Calculated properties

Calculations on the band of the bend of OH bonded to Ti (mixed with the torsion of OH bonded to Ti; the highest in wavenumber of 4 such; 2 modes per cell) on hydroxylated anatase TiO2(001), with 4.7 terminal OH per nm² (1.3 nm² cell) with rev-vdW-DF2 (remark: not checked against measurements; the real surface's full reconstruction is left out) yield an infrared intensity (per cell, field normal to the surface) of 87 km/mol.

Calculations on the band of the wag of CH2 bonded to C and three Ru (mixed with the twist of CH2 bonded to C and three Ru; antisymmetric deformation of CH3 bonded to C; one mode per cell) at the reacting site before the step Et* + H* → C2H6 (earlier: C2H6 dissociates at a bond to H) on clean Ru(0001) surface (slab model with a cell area of 1.0 nm²) with rev-vdW-DF2 (remark: not checked against measurements) yield an infrared intensity (per cell, field normal to the surface) of 1.5 km/mol.

With PBEsol, we obtain for the band of the O-H stretch of hydrogen-bonded OH bonded to Si (the higher in wavenumber of 2 such; one mode per cell) at the reacting site before the step O-H* + SiH3(NiPr2) → O-SiH3* + HNiPr2 on amorphous SiO2 with 4.1 OH/nm² (slab model with a cell area of 1.5 nm²) (remark: not checked against measurements; one small patch, and a learned potential made the glass) an infrared intensity (per cell, field normal to the surface) of 1.4 km/mol.

Calculations on the band of the bend of OH bonded to two Hf (mixed with the symmetric Hf-O stretch of OH bonded to two Hf; the 6th highest in wavenumber of 6 such; 2 modes per cell) on amorphous HfO2 with 6.7 OH per nm² (1.2 nm² cell) with r2SCAN+rVV10 (remark: not checked against measurements; one small patch, and a learned potential made the glass; less sure, as it couples to atoms that were held) yield an infrared intensity (per cell, field normal to the surface) of 21 km/mol.

Calculations on the band of the antisymmetric N-H stretch of weakly hydrogen-bonded NH2 bonded to Hf and Si (the higher in wavenumber of 2 such; one mode per cell) at the reacting site after the step N-H* + N-Hf(NH2)3* → (N)2Hf(NH2)2* + NH3 (earlier: HfCl4 binds at N-H and loses Cl as HCl, then NH3 replaces the grafted group's Cl with NH2, releasing HCl (three times)) on NH2/NH-terminated β-Si3N4(0001) (6.0 NH2 nm⁻², 6.0 NH nm⁻²) (slab model with a cell area of 1.5 nm²) with r2SCAN+rVV10 (remark: not checked against measurements; the product may have lower forms) yield an infrared intensity (per cell, field normal to the surface) of 2.5 km/mol.

Calculations on the band of the bend of CH bonded to two C and Mo (the lower in wavenumber of 2 such; one mode per cell) at the reacting site before the step C5H5* → C5H4* + H* (earlier: Cp is adsorbed alone) on clean Mo(110) surface (slab model with a cell area of 1.1 nm²) with rev-vdW-DF2 (remark: not checked against measurements) yield an infrared intensity (per cell, field normal to the surface) of 6.5 km/mol.

Calculations on the band of the N-C stretch of CH2 bonded to C and N (mixed with the C-C stretch of CH3 bonded to C; the lower in wavenumber of 2 such; one mode per cell) at the reacting site after the step Ge-H* + Hf(NEtMe)4 → Ge-NEtMe* + HfH(NEtMe)3 on H–Ge(100)(2×1) with one Ge–H bond per dimer atom (slab model with a cell area of 1.3 nm²) with rev-vdW-DF2 (remark: not checked against measurements; the product may have lower forms) yield an infrared intensity (per cell, field normal to the surface) of 9.9 km/mol.

Calculations on the band of the antisymmetric deformation of SnH3 bonded to Si (2 modes per cell) at the reacting site after the step SnH4(g) → SnH3* + H* (at two bonded surface atoms (bare Si and bare Si)) on otherwise H-saturated Si(110) surface (slab model with a cell area of 1.3 nm²) with rev-vdW-DF2 (remark: not checked against measurements; the product may have lower forms) yield an infrared intensity (per cell, field normal to the surface) of 2.4 km/mol.

With PBEsol, we obtain for the band of the antisymmetric C-H stretch of CH3 bonded to Si and W (2 modes per cell) at the reacting site after the step SiMe3(NMe2) → SiMe3* + NMe2* on clean W(110) surface (slab model with a cell area of 1.1 nm²) (remark: not checked against measurements; the product may have lower forms) an infrared intensity (per cell, field normal to the surface) of 0.0 km/mol.

Calculations on the band of the N-Si stretch of Si bonded to three C and N (mixed with the Ti-N stretch of N bonded to Si and five Ti; motion of the slab's own bonds; one mode per cell) at the reacting site after the step SiMe3Cl → SiMe3* + Cl* on TiN(100) (bare) (slab model with a cell area of 1.2 nm²) with rev-vdW-DF2 (remark: not checked against measurements; the product may have lower forms) yield an infrared intensity (per cell, field normal to the surface) of 10 km/mol.

Calculations on the band of the bend of OH bonded to In and Zr (the lower in wavenumber of 2 such; one mode per cell) at the reacting site before the step O-ZrCl3* + H2O → O-ZrCl2(OH)* + HCl (earlier: ZrCl4 binds at O-H and loses Cl as HCl) on amorphous InGaZnO4 with 6.9 OH/nm² (slab model with a cell area of 1.2 nm²) with rev-vdW-DF2 (remark: not checked against measurements; one small patch, and a learned potential made the glass; other bonds also changed, which the equation doesn't show) yield an infrared intensity (per cell, field normal to the surface) of 37 km/mol.

Calculations on the band of the symmetric C-H stretch of CH3 bonded to N (2 modes per cell) at the reacting site after the step SiMe2(NMe2)2 → SiMe2(NMe2)* + NMe2* on bare α-Al2O3(0001) slab (slab model with a cell area of 1.4 nm²) with r2SCAN+rVV10 (remark: not checked against measurements; other bonds also changed, which the equation doesn't show; the product may have lower forms) yield an infrared intensity (per cell, field normal to the surface) of 22 km/mol.

Calculations on the band of the bend of OH bonded to Si (mixed with the rock of CH3 bonded to N; the highest in wavenumber of 4 such; one mode per cell) at the reacting site after the step O-H* + Hf(NMe2)4 → O-Hf(NMe2)3* + HNMe2 on 4H-SiC(0001) with one Si–OH bond at every outermost Si atom (slab model with a cell area of 1.0 nm²) with r2SCAN+rVV10 (remark: not checked against measurements; an idealized termination; the product may have lower forms) yield an infrared intensity (per cell, field normal to the surface) of 51 km/mol.

With rev-vdW-DF2, we obtain for the band of the O-H stretch of weakly hydrogen-bonded OH bonded to Al (one mode per cell) at the reacting site after the step O-H* + HfCl4 → O-HfCl3* + HCl on AlN(10-10) with all Al on-top sites singly occupied by OH and all N on-top sites by H (slab model with a cell area of 0.9 nm²) (remark: not checked against measurements; the product may have lower forms) an infrared intensity (per cell, field normal to the surface) of 0.0 km/mol.

Calculations on the band of the rock of CH3 bonded to N (the highest in wavenumber of 3 such; 3 modes per cell) at the reacting site after the step O-H* + Hf(NMe2)4 → O-Hf(NMe2)3* + HNMe2 on MgO(111) covered with bridging OH at 13.1 per square nanometre (slab model with a cell area of 0.9 nm²) with PBEsol (remark: not checked against measurements; the product may have lower forms) yield an infrared intensity (per cell, field normal to the surface) of 12 km/mol.

Calculations on the band of the Al-C stretch of CH3 bonded to Al (mixed with the rock of CH3 bonded to Al; one mode per cell) at the reacting site before the step Cl* + AlMe2* → AlMe2Cl (earlier: AlMe2Cl monomer dissociates at its bond to Cl) on bare Rh(111) (1.0 nm² cell) with r2SCAN+rVV10 (remark: not checked against measurements) yield an infrared intensity (per cell, field normal to the surface) of 29 km/mol.